{"formula": "Al(CH3CH(CH2)CH3)2(MeC(NMe)2)* dissociation to Al(CH3CH(CH2)CH3)(MeC(NMe)2)* + CH3CH(CH2)CH3* on Al/Ru-terminated RuAl(110)", "case": "Me-amd: N,N'-dimethylacetamidinate", "xc": "rev-vdW-DF2", "remark": "this method missed its lab check", "energy barrier for the surface reaction from the adsorbed initial state [eV]": 0.43, "E_a,app (from the gas-phase reactant) [eV]": -2.21}
{"formula": "Si(001)-(2×1) with all other surface sites capped by H", "case": "reaction GeH3SiH3(g) → GeH3* + SiH3* (dissociative adsorption) at neighbouring atoms of two dimers in one row (bare Si and bare Si), 2.36 nm² cell", "xc": "transition-state theory on HSE06-D3(BJ)//r2SCAN+rVV10", "remark": "r2SCAN+rVV10 missed its lab check on barriers", "log10[k(800 °C)/s⁻¹], starting from the adsorbed state": 11.2, "log10[k(1000 °C)/s⁻¹], starting from the adsorbed state": 11.4}
{"formula": "elemental rhodium", "sg": "Fm-3m, no. 225", "case": "foreign Mo atom on the (111) crystal face, unreconstructed, with the B step (close-packed, with a triangular microfacet), on the vicinal (332) surface with terraces 12.3 Å wide, one Mo per 8.0 Å of step, with Mo in place of a step-edge Rh atom", "xc": "DFT (PBEsol)", "local magnetic moment on Mo [μ_B]": 0.0}
{"formula": "rutile GeO2", "sg": "P42/mnm", "case": "Ga on Ge's site next to a vacancy of O, charge 0, spin 1/2, about Cs symmetry, nucleus: O with 3 Ge at 1.85 to 1.94 Å, 3.32 Å from the atom with the most spin, mean of 2 alike", "xc": "PBEsol on HSE06 geometries", "remark": "this charge is never the stable one", "Fermi contact hyperfine coupling a_iso of ¹⁷O [MHz]": -20.3, "uniaxial hyperfine constant b of the oxygen-17 nucleus (A∥ = a + 2b) [MHz]": -2.85, "¹⁷O quadrupolar coupling constant C_Q [MHz]": 7.29, "integrated spin magnetization in the atom's Voronoi volume [electrons]": 0.025}
{"formula": "amorphous Ga-Zn oxide (Ga:Zn = 1:2)", "case": "O atom (bonded to 3 Ga at 1.84 to 2.05 Å), defect-free, quenched sample 5", "xc": "HSE06 on r2SCAN geometries", "remark": "such values missed their lab check; a learned potential made the glass", "NQCC C_Q for ¹⁷O [MHz]": 4.66}
{"formula": "wurtzite AlN", "sg": "P63mc", "case": "Hf on Al's site next to Zn on Al's site, charge -1, spin 1/2, about Cs symmetry, nucleus: Al with 4 N at 1.87 to 1.91 Å, 3.26 Å from the atom with the most spin", "xc": "HSE06 hybrid DFT", "remark": "the isotropic part lacks core polarization", "smallest-magnitude principal component of A(²⁷Al) [MHz]": 34.4, "intermediate-magnitude principal value of the ²⁷Al hyperfine tensor [MHz]": 34.4, "largest-magnitude principal value of the ²⁷Al hyperfine tensor [MHz]": 40.0}
{"formula": "reaction in which HF cleaves the B–O bond of the borosilicate glass model fragment B(OH)F-OSi(OH)3 in an aqueous medium", "case": "3 further explicit waters, etchant at 1 mol/L, associative path", "xc": "r2SCAN-D4/SMD//B3LYP-D4", "remark": "this method missed its lab check", "ΔG_RC relative to isolated reactants (T = 25 °C) [kJ mol⁻¹]": 7.6, "relative Gibbs energy of the post-reaction complex (25 °C, separated reactants as zero) [kJ mol⁻¹]": -12.8}
{"formula": "θ-Al2O3", "sg": "C2/m", "case": "Ga on Al's site next to Hf on Al's site, charge 0, spin 1/2, on the Al site with 4 O at a mean 1.77 Å and the Al site with 6 O at a mean 1.93 Å, about C1 symmetry, nucleus: Al with 6 O at 1.80 to 2.01 Å, 4.42 Å from the atom with the most spin", "xc": "DD-PBE0 on HSE06 geometries", "remark": "this charge is never the stable one; the isotropic part lacks core polarization", "isotropic hyperfine parameter a for ²⁷Al [MHz]": 30.3, "²⁷Al dipolar hyperfine coupling b (A_∥ = a_iso + 2b) [MHz]": 1.78}
{"formula": "Bi3 Sb1 Te6", "sg": "R-3m, no. 166", "case": "iodine incorporated on the tellurium sublattice, an ordered alloy, on the 3a site with 6 Bi neighbours at a mean 3.26 Å", "xc": "DD-RSH-CAM", "remark": "a further charge may be stable; this method missed its lab check", "highest stable charge q [e]": 1, "lowest stable net charge [e]": 0.00}
{"formula": "the reaction HI* → H* + I* on Ir(111) precovered with 5.8 I per nm²", "case": "1.03 nm² cell", "xc": "RPBE//rev-vdW-DF2", "remark": "any barrier to entering the layer is left out", "E_a,app (from the gas-phase reactant) [eV]": 0.15}
{"formula": "a free-standing (011) film of 8 cation layers cut from polar orthorhombic (Pca21) ZrO2", "case": "polar axis c, 1×2 cell, with 1 × (F⁻ added on the positive face and O replaced by F on the negative face) per 76 Å² cell", "xc": "PBEsol on r2SCAN+rVV10 geometries", "remark": "not checked against measurements; it may have no barrier to the lower form; only metastable", "E_vac(P+ face) − E_vac(P− face) [eV]": -0.09}
{"formula": "GeO2/Ge(001)", "case": "Ge atom (bonded to 1 H at 1.66 Å and 4 Ge at 2.43 to 2.78 Å; bonded to the added H; 6.8 Å into the Ge from the interface) at interstitial H (charge -1; 7.8 Å into the Ge from the interface) in a stack", "xc": "PBEsol ΔSCF on HSE06 geometries", "remark": "atoms' shifts narrowly missed their lab check; one small model of the interface", "change in the same atom's Ge 2p binding energy on introducing the defect [eV]": -0.44, "contribution of initial-state effects to the germanium 2p XPS shift compared with the same atom without the defect [eV]": -0.48, "core-hole screening contribution to the Ge 2p shift with respect to the same atom in the absence of the defect [eV]": 0.04}
{"formula": "silicon dangling bond back-bonded to three silicon atoms near the interface of Al2O3 with Si(001)", "case": "0.5 Å into the Si from interface 2, the lower (001) face of Si against Al2O3, total charge +1, reaction: Si-H → bare Si + H in a nearby bond", "xc": "r2SCAN meta-GGA", "remark": "one path at one site in one model; the same calculation in HSE06 missed its lab check", "transition-state total energy relative to the neutral passivated site plus a hole at the Si valence-band top [eV]": 2.41, "product-state energy relative to the isolated neutral passivated site and a hole at the top of the Si valence band [eV]": 1.76}
{"formula": "clean C54 TiSi2(001) surface", "case": "surface Ti atom (bonded to 8 Si, and to O and C of the adsorbate; 0.1 Å above the adsorbate-free surface's top heavy atom) beside reacted Co(CO)3(NO) (split into C3CoO3 (on Si and Ti), N (on Si and Ti) and O (on Si and Ti)), coverage 0.64 per nm²", "xc": "PBEsol ΔSCF on r2SCAN+rVV10 geometries", "remark": "its lab check passed, but had no case like this; the thin slab distorts; the surface is metastable, as it has a lower form; other products may be lower", "Ti 2p3/2 CLS relative to the substrate component [eV]": 0.64}
{"formula": "an O vacancy with added 2 F near the interface of Al2O3 on As-terminated GaAs(001)", "case": "1.8 Å into the amorphous Al2O3 from interface 1, the upper As-terminated (001) face of GaAs against Al2O3", "xc": "HISS", "remark": "one site in one model; not checked against measurements", "reaction energy ΔE of passivation by atom exchange with F2 molecules, for a Fermi level in the middle of the GaAs band gap (ΔE < 0 if exothermic) [eV]": -10.39, "passivation reaction energy (negative if exothermic) from 2 HF, releasing H2 (Fermi level at mid-gap of GaAs) [eV]": -4.31}
{"formula": "one Se atom on suspended monolayer hexagonal BN with a tetravacancy of one B and its three bonded neighbours", "xc": "transition-state theory on r2SCAN+rVV10", "remark": "not checked against measurements; bonds of the sheet break open; only between two bound sites, not for getting free; leaving the opening costs more; rough, by a factor of ten or more; no tunnelling", "decadic logarithm of the rate coefficient in s⁻¹ for surmounting the through-sheet barrier from the landing site at 25 °C": -5.0, "log10 of the prefactor for crossing the barrier through the sheet in s⁻¹, from where it lands, 25 °C": 12.3, "decadic logarithm of the rate coefficient in s⁻¹ for surmounting the through-sheet barrier from the landing site at 400 °C": 4.7, "log10 of the prefactor for crossing the barrier through the sheet in s⁻¹, from where it lands, 400 °C": 12.3}
{"formula": "organosilicate glass (SiCOH) with one methyl group to three Si (modelled as Si30C10O55H30)", "case": "reaction Si-O + CH3OH → Si-OCH3 + H-O of one molecule with one Si-O bond, at one 1.63 Å bond picked for a low product, with the attacked Si bonded to 3 O and 1 C, and the leaving O to 2 Si at an angle of 151° to the bond", "xc": "r2SCAN on r2SCAN+rVV10 geometries", "remark": "the same calculation in r2SCAN+rVV10 missed its lab check on reaction energies; the glass is a bond-switching model", "product-state energy with the free molecule plus empty glass as the zero of energy (negative = more stable) [eV]": -0.55}
{"formula": "interstitial O near the interface of amorphous HfO2 on amorphous Al2O3", "case": "5.1 Å into the amorphous Al2O3 from interface 2, bonded to 2 O at charge +2, bonded to 3 Al at charge -2", "xc": "HISS", "remark": "one site in one model; a metastable level in HSE06; its depth differs with its charge; the same calculation in HSE06 missed its lab check", "+2/+1 trap level above the valence band edge of amorphous HfO2 [eV]": 1.40}
{"formula": "2×1-reconstructed (100) face of germanium with each row consisting of identically oriented SH–Ge–Ge–H dimers", "case": "band of the Ge-S stretch of SH bonded to Ge (mixed with the Ge-S stretch of S bonded to Ge and Si; 2 modes per cell) at the reacting site after the step S-H* + SiMe3(NMe2) → S-SiMe3* + HNMe2, 1.3 nm² cell", "xc": "r2SCAN+rVV10", "remark": "the product may have lower forms", "min. harmonic freq. in the band [cm^-1]": 369, "harmonic wavenumber of the highest mode in the band [cm^-1]": 376}
{"formula": "bare (111)-oriented palladium surface", "case": "ordered monolayer of the amine C6H7N (R-NH2 → RNH2*, R = phenyl), 4.36 molecules per nm², 2 per cell", "xc": "BEEF-vdW on rev-vdW-DF2 geometries", "remark": "not checked against measurements; r2SCAN+rVV10's magnetism here may be an artefact", "work function of the bare surface [eV]": 5.47}
{"formula": "HF2⁻ attack, with NH4⁺ present, on the Si-O bond of the BSG cluster Si(OH)3-OB(OH)2 in water", "case": "3 further explicit waters, etchant at 1 mol/L, its parts already together, associative path", "xc": "r2SCAN-D4/SMD//B3LYP-D4", "remark": "this method missed its lab check", "Δ‡G at 25 °C (greatest increase from the reactants or any preceding local minimum) [kJ mol⁻¹]": 37.9, "decadic logarithm of the Eyring–Polanyi rate per bond in s⁻¹ at 25 °C with the pre-formed etchant complex at 1 mol dm⁻³": 6.2}
{"formula": "surface-hydroxylated m-HfO2(-111) (2.3 OH_t and 2.3 OH_br per nm²)", "case": "O atom (in C7H12NOZr; bonded to H and Zr, and to Hf of the surface) of the adsorbed product of the step O-Zr(C5H5)(NMe2)2* + H2O → O-Zr(C5H5)(NMe2)(OH)* + HNMe2 (earlier: ZrCp(NMe2)3 binds at O-H and loses NMe2 as HNMe2), coverage 0.76 per nm²", "xc": "r2SCAN ΔSCF on r2SCAN+rVV10 geometries", "remark": "its lab check passed, but had no case like this; the product may have lower forms", "E_B(O 1s) (adsorbate-free surface E_vac = 0, calibrated to one experimental line) [eV]": 537.18, "O 1s CLS relative to the substrate component [eV]": 1.98, "ΔBE_initial(O 1s) vs. substrate peak [eV]": 1.00, "final-state contribution to the O 1s core-level shift relative to the substrate peak [eV]": 0.98}
{"formula": "ordered In0.25Al0.75P", "sg": "P-43m, no. 215", "case": "rhodium incorporated on the indium sublattice, an ordered alloy", "xc": "r2SCAN meta-GGA", "remark": "the spin is unsure", "number of singly occupied orbitals in the +2 charge state": 0.0, "number of singly occupied orbitals in the +1 charge state": 1, "number of singly occupied orbitals in the -1 charge state": 3, "number of singly occupied orbitals in the -2 charge state": 2, "Rh local moment for q = +1 (PAW sphere) [μ_B]": 0.39, "Rh local moment for q = -1 (PAW sphere) [μ_B]": 1.37}
{"formula": "YAG (yttrium aluminium garnet)", "sg": "Ia-3d, no. 230", "case": "boron at an interstitial site", "xc": "r2SCAN meta-GGA", "remark": "the spin is unsure; a lower state may be missing; this charge state isn't settled", "B local moment for q = 0 (PAW sphere) [μ_B]": 0.25, "B local moment for q = -2 (PAW sphere) [μ_B]": 0.28}
{"formula": "near-interface Sn_Ga plus H in an a-Al2O3/a-InGa3Zn2O8 stack", "case": "0.7 Å into the amorphous InGa3Zn2O8 from interface 1", "xc": "r2SCAN meta-GGA", "remark": "one site in one model; its depth differs with its charge; not checked against measurements", "dissociation energy for release of a free H atom, defect charge q = +1 in both initial and final states [eV]": 2.38}
{"formula": "CH3OH adsorbed on Ru(0001) precovered with 2.5 acac per nm²", "case": "1.59 nm² cell, acac: acetylacetonate", "xc": "RPBE//rev-vdW-DF2", "remark": "the same calculation in rev-vdW-DF2 missed its lab check on clean surfaces; the clean surface's cell may differ in width", "change in adsorption energy relative to the clean surface (positive = weaker binding) [eV]": 0.62}
{"formula": "amorphous GaZnO_x (Ga/Zn = 5/1)", "case": "O atom (bonded to 3 Ga; 2.43 Å from the defect) at an O vacancy holding one H (charge +1; as H on metal; the missing O was bonded to 3 Ga; nearest metals Ga at 1.8 Å, Ga at 1.8 Å, Ga at 2.0 Å, Zn at 2.9 Å and Ga at 3.0 Å)", "xc": "LAK on r2SCAN geometries", "remark": "such values missed their lab check; a learned potential made the glass", "NQCC C_Q for ¹⁷O [MHz]": 4.25}
{"formula": "bare (0001) face of beta-Si3N4", "case": "surface N atom (bonded to 2 Si, and to C of the adsorbate; 0.3 Å below the adsorbate-free surface's top heavy atom; one of 2 alike) beside intact adsorbed CoCp(CO)2, coverage 0.67 per nm²", "xc": "r2SCAN on r2SCAN+rVV10 geometries", "remark": "the surface is metastable, as it has a lower form", "net Bader charge of the nitrogen atom in the ground state [e]": -1.90, "Bader charge on N in the core-hole state, including the charge of the hole [e]": -1.54}
{"formula": "(101) surface of α-cristobalite SiO2 with 4.9 Q³ silanols/nm²", "case": "band of the O-H stretch of weakly hydrogen-bonded OH bonded to Si (3 modes per cell) at the reacting site after the step O-SiMe3* + SiCl4 → O-SiCl3* + SiMe3Cl (earlier: SiMe3(NMe2) binds at O-H and loses NMe2 as HNMe2), 1.6 nm² cell", "xc": "r2SCAN+rVV10", "remark": "not checked against measurements; the product may have lower forms", "IR band intensity per simulation cell (electric field along the surface normal) [km/mol]": 85}
{"formula": "4H-carborundum", "case": "complex formed by the silicon vacancy and sulfur incorporated on the carbon sublattice, 4H polytype, charge -1, spin 1/2, on the hexagonal site of C and the quasi-cubic site of Si, about C1 symmetry, nucleus: C with 3 Si at 1.79 Å, 3.41 Å from the atom with the most spin", "xc": "DD-PBE0 on HSE06 geometries", "isotropic ¹³C hyperfine coupling constant [MHz]": 8.85, "dipolar ¹³C hyperfine coupling constant T (A∥ = a_iso + 2T) [MHz]": 4.44, "integrated spin magnetization in the atom's Voronoi volume [electrons]": 0.045}
{"formula": "Si-substituted perovskite SrZrO3 (1 Si on Zr sites per 8 formula units)", "case": "stress-free, space group R-3, pseudocubic axes a ≤ b ≤ c", "xc": "DFT (PBEsol)", "remark": "not checked against measurements", "unit-cell edge length a [Å]": 4.038, "b-axis lattice constant [Å]": 4.038, "lattice constant c [Å]": 4.038, "V/f.u. [Å³]": 65.83, "average bond angle at the anions bridging octahedra [deg]": 160.0}
{"formula": "decomposition of surface-bound N2O to surface-bound NO and N on Mo(110) with 8.9 coadsorbed Cl atoms per nm²", "case": "1.12 nm² cell", "xc": "harmonic transition-state theory on RPBE//rev-vdW-DF2", "remark": "the layer rearranges into a higher form than its reference, and a lower one may exist; an adsorbed state may be short-lived; the reactant is unbound in this method, so this means little", "log10 k_f(200 °C) in s⁻¹": 9.3, "log10 k_f(300 °C) in s⁻¹": 10.0, "log10 k_f(400 °C) in s⁻¹": 10.5}